Computed values

Task: estimate the rVV10 result for a free-standing 2D crystal of V2Cl3Br3 (remark: doubtful).
Answer: work function Φ 5.9 eV

Q: What does MACE-MPA-0+D3(BJ) (machine-learned potential) give for a neutral O vacancy (site 4 of 4) in CdZn3O4 (space group P3m1) (32-atom cell, from the pure elements)?
A: The formation energy is 4.5 eV.

Q: What does PW91 give for the (1 1 0) facet of Mn2GaAl (space group Pmmm) (thickness t = 6.5 Å)?
A: The density of states at the Fermi energy is 0.739 states/eV per atom, the spin polarization around the Fermi energy is -42.55 % and the maximum spin magnetic moment on a single atom is 3.096 μB.

Q: What does rev-vdW-DF2 give for the (1 0 0) facet of t-hafnium oxide (thickness t = 14.4 Å)?
A: The E_vac − E_VBM is 6.0 eV.

Q: What does PBE give for ZrTiAl2Sb2 (space group F222)?
A: The density of states within about 0.4 eV of the Fermi energy is 0.472 states/eV per atom.

Q: What does PET-OMat-S (machine-learned potential) give for AuInSn2 (space group P4/mmm)?
A: The second-order elastic constant C44 is 17.67 GPa, the ν_VRH is 0.393, the polycrystalline longitudinal sound velocity is 2.782 km s⁻¹, the polycrystalline shear wave velocity is 1.167 km s⁻¹ and the elastic-constant Debye temperature TD is 134.2 K.

Task: estimate the PET-OMat-S (machine-learned potential) result for YAl2InN4 (space group Cmmm).
Answer: frequency of the highest optical mode at Γ in the computed cell 706.2 1/cm

Q: What does SCAN give for MgCd3O4 (space group Amm2)?
A: The formation energy per atom is -1.6 eV per atom.